DFT results

Co2MoB4 (space group Immm, no. 71) / r2SCAN + Boltzmann transport (remark: this method missed its lab check) / phonon-limited electrical resistivity along a at 295 K: 10.8 μΩ·cm / b-axis phonon-limited resistivity at 295 K: 8.83 μΩ·cm / c-axis phonon-limited resistivity at 295 K: 14.7 μΩ·cm / phonon-limited electrical resistivity at 295 K, averaged over directions: 11.0 μΩ·cm
Cu2LaSi2 (space group I4/mmm, no. 139) / RPBE + Boltzmann transport (remark: the same calculation in r2SCAN missed its lab check) / phonon-limited electrical resistivity along a at 295 K: 12.5 μΩ·cm / c-axis phonon-limited resistivity at 295 K: 12.0 μΩ·cm / phonon-limited electrical resistivity at 295 K, averaged over directions: 12.3 μΩ·cm